Relaxed structures from a DFT study of Sc on Si's site at the Si core of the 30° Shockley partial in SiC (F-43m)

They can include metastable forms and reference structures, such as a clean host or a free molecule. Learned potentials proposed many of the starting structures, and made any amorphous part.

The defect in the dipole's cell (C288ScSi287, charge -1), relaxed in r2SCAN:
576
Lattice="16.4965 -15.1155 0.7512 15.6266 15.1155 -0.6638 0 0 12.3218" pbc="T T T"
C 9.607 7.229 -0.274
Si 20.341 5.346 -0.166
C 20.321 7.226 -0.172
Si 11.402 7.86 -0.188
Si 22.092 7.859 -0.226
C 11.42 9.755 -0.169
C 16.852 2.196 -0.055
Si 13.272 2.826 -0.092
Si 18.617 2.83 -0.08
C 13.223 4.71 -0.142
C 18.572 4.714 -0.124
Si 15.004 5.337 -0.122
C 14.987 7.222 -0.133
Si 16.767 7.851 -0.128
C 16.772 9.736 -0.104
Si 13.22 10.37 -0.113
Si 18.548 10.363 -0.123
C 18.57 12.248 -0.072
Si 11.667 0.301 0.041
C 13.273 12.249 -0.05
Si 15.069 12.905 -0.025
C 9.975 -0.362 0.115
Si 9.987 -2.251 0.229
Si 20.629 -2.19 0.177
C 22.507 -5.347 0.316
C 24.282 -2.802 0.324
Si 8.252 -4.814 0.367
Si 24.298 -4.698 0.384
C 8.273 -2.993 0.361
C 6.462 -5.391 0.454
Si 4.706 -2.233 0.548
Si 26.093 -2.182 0.588
C 26.09 -0.353 0.681
C 4.74 -0.337 0.658
Si 3.052 0.319 0.742
C 31.721 -0.317 0.819
Si 29.955 0.308 0.896
C 3.24 2.211 0.913
Si 5.059 2.821 0.974
C 5.099 4.714 1.058
Si 26.533 2.907 1.165
C 26.539 4.786 1.166
Si 6.904 5.32 1.189
Si 8.709 7.877 1.24
C 7.371 -0.501 1.26
C 8.786 2.146 1.317
C 24.751 2.347 1.263
C 10.525 4.702 1.328
Si 22.996 5.386 1.29
C 22.983 7.256 1.297
Si 10.566 2.811 1.384
Si 21.271 2.845 1.402
C 15.903 4.71 1.426
C 21.234 4.729 1.366
Si 12.314 5.336 1.38
Si 17.678 5.339 1.416
C 12.304 7.225 1.363
C 17.658 7.223 1.407
Si 14.093 7.852 1.404
Si 19.433 7.85 1.379
C 14.106 9.739 1.43
C 19.431 9.731 1.399
Si 15.89 10.373 1.446
C 23.068 -0.312 1.508
Si 19.593 0.318 1.548
Si 24.716 0.513 1.535
C 14.18 2.195 1.472
C 19.513 2.205 1.464
Si 15.952 2.825 1.473
C 15.933 12.262 1.507
Si 17.719 12.896 1.496
C 12.524 -0.324 1.619
C 17.838 -0.318 1.581
Si 9.002 0.27 1.571
Si 14.278 0.31 1.582
C 14.408 -12.901 1.698
Si 16.184 -12.273 1.673
C 16.235 -10.379 1.732
Si 18.017 -9.756 1.743
Si 16.217 -4.719 1.739
C 16.169 -2.833 1.688
Si 12.608 -2.209 1.706
Si 17.938 -2.203 1.683
Si 12.691 -9.735 1.786
C 12.69 -7.85 1.798
C 18.03 -7.864 1.765
Si 14.464 -7.23 1.767
Si 19.817 -7.24 1.8
C 14.444 -5.345 1.753
C 19.805 -5.349 1.781
Si 10.886 -4.734 1.817
Si 21.592 -4.716 1.828
C 10.854 -2.851 1.781
C 21.546 -2.827 1.763
Si 7.359 -2.302 1.841
Si 23.327 -2.169 1.784
C 23.415 -7.886 1.918
Si 9.135 -7.246 1.899
C 9.123 -5.376 1.91
C 25.217 -5.329 1.962
Si 5.575 -4.763 2.009
C 5.59 -2.892 2.037
Si 27.021 -4.694 2.108
Si 5.8 0.274 2.114
C 27.049 -2.777 2.179
Si 28.92 -2.207 2.257
C 2.199 -0.325 2.276
Si 0.447 0.313 2.324
C 29.215 -0.389 2.402
Sc 27.197 0.22 2.487
C 5.991 2.154 2.505
C 27.391 2.367 2.685
Si 25.663 5.388 2.74
Si 7.817 2.746 2.78
Si 23.892 2.941 2.83
C 7.814 4.664 2.766
C 23.876 4.798 2.818
Si 9.607 5.322 2.84
C 9.608 7.227 2.807
C 22.156 2.227 2.942
C 13.22 4.706 2.938
Si 20.344 5.349 2.914
C 14.988 7.222 2.947
C 20.323 7.23 2.908
Si 11.402 7.859 2.886
Si 22.095 7.867 2.853
C 11.418 9.754 2.905
Si 22.201 0.334 3.043
C 11.483 2.184 2.967
C 16.855 2.197 3.024
Si 13.266 2.82 2.991
Si 18.619 2.831 3
C 18.574 4.715 2.956
Si 15.003 5.336 2.959
Si 16.769 7.852 2.951
C 16.778 9.74 2.975
Si 13.217 10.369 2.975
Si 18.558 10.368 2.957
C 18.602 12.259 3.006
C 15.189 -0.32 3.127
C 20.467 -0.311 3.115
Si 11.584 0.303 3.133
Si 16.942 0.312 3.109
C 13.265 12.246 3.052
Si 15.056 12.904 3.064
C 17.065 -12.903 3.201
Si 18.856 -12.276 3.212
C 13.509 -2.839 3.245
C 18.847 -2.833 3.249
Si 15.269 -2.205 3.216
C 9.791 -0.342 3.216
Si 13.524 -12.251 3.265
C 13.585 -10.352 3.307
C 18.907 -10.383 3.284
Si 20.701 -9.764 3.338
Si 15.351 -9.74 3.283
C 15.359 -7.851 3.303
Si 17.136 -7.231 3.302
C 11.784 -5.354 3.342
C 17.119 -5.344 3.288
Si 13.55 -4.722 3.294
Si 18.898 -4.719 3.304
Si 9.943 -2.218 3.314
Si 20.622 -2.195 3.263
C 10.029 -7.86 3.413
C 20.719 -7.867 3.354
Si 11.801 -7.234 3.352
Si 22.514 -7.241 3.43
C 22.515 -5.336 3.397
C 24.31 -2.768 3.408
C 6.455 -5.373 3.534
Si 8.217 -4.734 3.454
Si 24.31 -4.682 3.465
C 8.179 -2.816 3.453
Si 4.768 -2.242 3.623
C 4.953 -0.349 3.714
Si 26.146 -2.198 3.779
Si 3.151 0.303 3.806
C 31.684 -0.319 3.946
Si 29.923 0.311 3.972
Si 24.76 0.516 3.988
C 3.265 2.199 3.987
Si 5.074 2.81 4.047
C 5.105 4.709 4.131
Si 26.542 2.92 4.228
C 26.254 -0.424 4.295
C 24.776 2.34 4.348
C 26.539 4.795 4.274
Si 6.906 5.319 4.266
Si 8.708 7.873 4.32
C 8.752 2.127 4.417
C 10.518 4.692 4.41
C 21.233 4.731 4.447
Si 22.994 5.389 4.376
C 12.302 7.221 4.441
C 22.982 7.258 4.377
C 14.182 2.195 4.55
C 19.509 2.205 4.547
Si 10.552 2.797 4.471
Si 21.267 2.847 4.486
C 15.904 4.709 4.506
Si 12.311 5.33 4.46
Si 17.678 5.338 4.496
C 17.657 7.222 4.487
Si 14.093 7.848 4.484
Si 19.432 7.848 4.46
C 14.109 9.733 4.511
C 19.428 9.728 4.483
Si 15.893 10.369 4.525
C 23.154 -0.267 4.58
Si 14.283 0.309 4.644
Si 19.583 0.319 4.641
Si 15.953 2.825 4.552
C 15.94 12.257 4.582
Si 17.724 12.896 4.568
C 12.531 -0.327 4.667
C 17.831 -0.318 4.668
C 14.405 -12.901 4.778
Si 16.181 -12.271 4.754
C 16.233 -10.377 4.813
Si 18.016 -9.751 4.824
C 18.032 -7.859 4.846
Si 14.464 -7.229 4.848
C 14.444 -5.344 4.837
Si 16.217 -4.718 4.821
C 10.854 -2.856 4.836
C 16.167 -2.833 4.771
C 21.565 -2.809 4.843
Si 12.608 -2.212 4.774
Si 17.936 -2.203 4.766
Si 8.929 0.262 4.823
Si 12.691 -9.731 4.863
C 12.691 -7.848 4.883
Si 19.819 -7.234 4.881
C 19.811 -5.341 4.861
Si 10.887 -4.736 4.884
Si 21.601 -4.703 4.908
Si 23.356 -2.133 4.867
C 23.415 -7.888 4.997
Si 9.135 -7.247 4.961
C 9.124 -5.38 4.956
C 25.219 -5.335 5.043
Si 5.573 -4.769 5.101
C 5.578 -2.901 5.15
Si 7.336 -2.296 5.103
Si 27.031 -4.739 5.2
C 27.076 -2.867 5.291
Si 28.877 -2.216 5.346
C 2.217 -0.324 5.325
Si 0.464 0.316 5.385
Si 5.723 0.291 5.367
C 28.997 -0.317 5.509
Si 27.224 0.328 5.643
C 5.958 2.178 5.603
C 7.343 -0.489 5.682
C 27.372 2.232 5.746
C 7.808 4.672 5.848
Si 25.653 5.399 5.822
Si 7.798 2.76 5.871
Si 23.898 2.906 5.898
C 23.878 4.782 5.897
Si 9.605 5.322 5.922
C 9.608 7.227 5.887
Si 22.092 7.859 5.935
C 11.5 2.185 6.045
C 22.157 2.228 6.02
C 13.223 4.709 6.017
C 18.572 4.714 6.038
Si 15.005 5.336 6.039
Si 20.342 5.346 5.996
C 14.988 7.221 6.028
C 20.321 7.225 5.99
Si 11.407 7.848 5.972
Si 16.767 7.85 6.032
C 11.429 9.734 5.994
Si 18.549 10.361 6.038
Si 22.251 0.345 6.101
C 16.852 2.197 6.107
Si 13.273 2.825 6.069
Si 18.618 2.83 6.083
C 16.773 9.735 6.056
Si 13.222 10.369 6.052
C 18.572 12.246 6.089
C 13.274 12.259 6.121
Si 15.07 12.898 6.14
C 15.172 -0.319 6.211
C 20.495 -0.303 6.185
Si 11.668 0.301 6.202
Si 16.933 0.311 6.193
C 17.071 -12.902 6.277
Si 13.525 -12.273 6.336
Si 18.862 -12.275 6.288
C 13.498 -2.834 6.327
C 18.852 -2.83 6.327
Si 15.262 -2.204 6.297
Si 20.629 -2.187 6.339
C 9.975 -0.362 6.276
C 13.566 -10.377 6.387
C 18.91 -10.383 6.359
Si 15.344 -9.752 6.362
Si 20.704 -9.766 6.415
C 15.354 -7.86 6.383
C 20.722 -7.867 6.434
Si 11.795 -7.229 6.433
Si 17.134 -7.235 6.382
C 11.774 -5.347 6.425
C 17.119 -5.346 6.368
Si 13.545 -4.719 6.375
Si 18.9 -4.718 6.383
Si 9.987 -2.251 6.39
C 10.018 -7.842 6.499
Si 22.516 -7.239 6.509
C 22.519 -5.331 6.477
Si 8.252 -4.814 6.529
Si 24.317 -4.676 6.544
C 8.273 -2.994 6.522
C 24.322 -2.755 6.487
C 6.463 -5.391 6.614
Si 4.707 -2.234 6.709
Si 26.158 -2.162 6.803
C 4.742 -0.337 6.821
Si 3.055 0.318 6.905
C 31.69 -0.322 7.001
Si 29.931 0.315 7.047
C 3.242 2.211 7.075
Si 5.06 2.821 7.135
C 26.319 -0.281 7.168
C 5.099 4.714 7.219
Si 26.526 2.896 7.305
C 26.542 4.771 7.338
Si 6.904 5.32 7.35
C 7.372 -0.501 7.42
C 24.753 2.349 7.424
Si 8.709 7.874 7.4
C 8.787 2.145 7.478
Si 10.566 2.81 7.545
C 10.526 4.7 7.489
C 21.234 4.729 7.529
Si 12.315 5.332 7.542
Si 22.995 5.387 7.452
C 12.307 7.219 7.526
C 22.981 7.257 7.459
Si 19.433 7.849 7.54
C 23.089 -0.309 7.647
C 14.18 2.195 7.634
C 19.514 2.205 7.628
Si 15.952 2.825 7.635
Si 21.273 2.845 7.566
C 15.903 4.709 7.588
Si 17.678 5.339 7.578
C 17.658 7.222 7.568
Si 14.094 7.85 7.565
C 14.108 9.738 7.592
C 19.431 9.73 7.56
Si 15.893 10.369 7.607
C 17.841 -0.318 7.745
Si 9.002 0.27 7.732
Si 14.278 0.31 7.744
Si 19.598 0.32 7.713
C 15.937 12.258 7.668
Si 17.721 12.894 7.656
Si 16.186 -12.274 7.832
C 16.169 -2.833 7.849
Si 17.939 -2.203 7.844
C 12.524 -0.324 7.781
Si 24.733 0.528 7.768
C 14.405 -12.903 7.854
C 16.232 -10.381 7.893
Si 18.016 -9.755 7.903
Si 12.689 -9.739 7.942
C 18.031 -7.863 7.926
Si 14.463 -7.232 7.927
C 14.443 -5.346 7.914
C 19.809 -5.346 7.941
Si 16.217 -4.719 7.899
C 10.853 -2.851 7.943
C 21.554 -2.822 7.922
Si 12.607 -2.209 7.868
Si 23.336 -2.157 7.94
C 12.689 -7.855 7.96
Si 19.818 -7.238 7.961
Si 10.886 -4.733 7.979
Si 21.597 -4.71 7.988
Si 7.359 -2.302 8.002
C 23.415 -7.885 8.079
Si 9.133 -7.243 8.063
C 9.122 -5.374 8.073
C 25.22 -5.331 8.121
Si 5.576 -4.764 8.17
C 5.591 -2.892 8.197
Si 27.029 -4.728 8.267
C 27.07 -2.841 8.338
Si 5.803 0.274 8.275
Si 28.887 -2.216 8.419
C 2.195 -0.326 8.436
Si 0.444 0.314 8.485
C 29.046 -0.323 8.57
Si 27.315 0.327 8.661
C 5.992 2.154 8.665
C 27.384 2.231 8.814
Si 7.817 2.745 8.941
C 7.814 4.664 8.927
Si 25.661 5.385 8.899
Si 23.895 2.942 8.993
C 23.876 4.799 8.981
Si 9.607 5.321 9.001
C 9.608 7.226 8.967
Si 22.093 7.868 9.015
C 11.483 2.184 9.128
C 22.164 2.223 9.105
C 13.22 4.706 9.1
C 18.573 4.715 9.118
Si 15.003 5.335 9.12
Si 20.343 5.349 9.076
C 14.988 7.221 9.108
C 20.323 7.23 9.07
Si 11.405 7.853 9.05
Si 16.769 7.851 9.113
C 11.421 9.743 9.069
C 16.779 9.739 9.136
Si 13.216 10.371 9.133
Si 18.559 10.367 9.117
Si 22.231 0.329 9.203
C 16.855 2.197 9.186
Si 13.266 2.819 9.152
Si 18.619 2.831 9.162
C 13.26 12.26 9.204
C 18.604 12.258 9.166
Si 15.058 12.897 9.223
C 15.189 -0.32 9.289
C 20.486 -0.31 9.279
Si 11.584 0.303 9.295
Si 16.943 0.312 9.271
C 17.063 -12.904 9.362
Si 13.532 -12.267 9.416
Si 18.857 -12.276 9.373
C 18.906 -10.383 9.444
Si 15.345 -9.75 9.443
C 17.117 -5.347 9.448
C 13.509 -2.84 9.406
C 18.85 -2.832 9.408
Si 15.269 -2.206 9.377
Si 20.627 -2.195 9.423
C 9.791 -0.342 9.377
C 13.568 -10.374 9.467
Si 20.701 -9.763 9.499
C 15.353 -7.86 9.463
C 20.72 -7.866 9.515
Si 11.8 -7.236 9.513
Si 17.133 -7.235 9.463
C 11.784 -5.356 9.503
Si 13.55 -4.723 9.455
Si 18.899 -4.72 9.464
Si 9.943 -2.218 9.475
C 10.029 -7.863 9.575
Si 22.515 -7.239 9.591
C 22.519 -5.331 9.557
Si 8.216 -4.732 9.615
Si 24.318 -4.677 9.624
C 8.179 -2.814 9.614
C 24.329 -2.751 9.565
C 6.454 -5.372 9.696
Si 4.769 -2.243 9.783
Si 26.186 -2.183 9.872
C 4.956 -0.349 9.873
Si 3.155 0.303 9.963
C 31.664 -0.323 10.088
Si 29.91 0.314 10.148
Si 24.784 0.517 10.134
C 3.265 2.199 10.147
C 26.44 -0.319 10.158
Si 5.074 2.81 10.207
C 5.105 4.708 10.291
Si 26.542 2.898 10.396
C 26.549 4.772 10.417
Si 6.906 5.318 10.426
C 24.784 2.338 10.51
Si 22.993 5.39 10.537
C 22.98 7.258 10.538
Si 8.706 7.872 10.479
C 8.752 2.127 10.578
Si 10.552 2.797 10.632
Si 21.27 2.844 10.647
C 10.518 4.693 10.572
C 21.233 4.729 10.608
Si 12.31 5.331 10.623
C 12.302 7.223 10.606
C 17.657 7.222 10.649
Si 14.093 7.849 10.644
Si 19.431 7.849 10.622
C 19.428 9.728 10.644
C 14.182 2.195 10.711
C 19.511 2.205 10.707
Si 15.953 2.825 10.713
C 15.904 4.709 10.668
Si 17.678 5.339 10.658
C 14.108 9.735 10.668
Si 15.893 10.369 10.685
C 15.94 12.257 10.74
Si 17.725 12.896 10.726
C 12.531 -0.327 10.828
C 17.835 -0.318 10.828
C 23.195 -0.28 10.76
Si 14.282 0.309 10.805
Si 19.589 0.319 10.8
C 14.398 -12.903 10.937
Si 16.18 -12.272 10.915
C 16.168 -2.834 10.932
Si 12.608 -2.212 10.934
Si 17.937 -2.203 10.926
C 16.228 -10.38 10.973
Si 18.014 -9.753 10.985
Si 12.693 -9.737 11.027
C 12.69 -7.854 11.043
C 18.029 -7.861 11.006
Si 14.463 -7.232 11.01
Si 19.818 -7.237 11.042
C 14.443 -5.346 10.997
C 19.81 -5.344 11.021
Si 10.887 -4.737 11.045
Si 16.217 -4.72 10.981
C 10.854 -2.856 10.997
C 21.565 -2.814 11
Si 23.357 -2.15 11.031
Si 8.929 0.263 10.984
Si 9.133 -7.246 11.12
C 9.123 -5.379 11.116
Si 21.599 -4.708 11.068
C 23.414 -7.889 11.157
C 25.213 -5.338 11.202
Si 5.572 -4.768 11.263
Si 27.021 -4.731 11.349
C 5.578 -2.901 11.311
Si 7.336 -2.295 11.264
C 27.054 -2.852 11.421
Si 28.871 -2.212 11.51
C 2.219 -0.324 11.474
Si 0.468 0.317 11.534
Si 5.723 0.291 11.528
C 29.005 -0.32 11.676
Si 27.225 0.318 11.733
C 7.342 -0.489 11.843
C 5.958 2.178 11.764
C 27.377 2.222 11.906
Si 7.798 2.761 12.032
C 7.808 4.673 12.009
Si 25.655 5.394 11.975
Si 23.902 2.906 12.061
C 23.879 4.781 12.053
Si 9.605 5.324 12.083
C 11.5 2.186 12.206
C 22.161 2.225 12.18
C 20.498 -0.306 12.343
Si 22.257 0.339 12.269
C 17.07 -12.902 12.433
Si 18.861 -12.276 12.447
C 15.172 -0.319 12.371
Si 16.933 0.311 12.351
Si 13.527 -12.276 12.507
C 18.908 -10.385 12.519
Si 15.344 -9.752 12.526
C 15.354 -7.861 12.545
Si 17.133 -7.236 12.544
C 17.118 -5.347 12.529
Si 13.545 -4.72 12.536
Si 18.899 -4.719 12.544
C 13.498 -2.835 12.487
C 18.852 -2.831 12.487
Si 15.263 -2.205 12.457
C 13.567 -10.378 12.55
Si 20.702 -9.769 12.575
C 20.718 -7.873 12.594
Si 11.796 -7.23 12.593
C 11.775 -5.348 12.584
C 10.019 -7.845 12.651
Si 22.51 -7.247 12.67
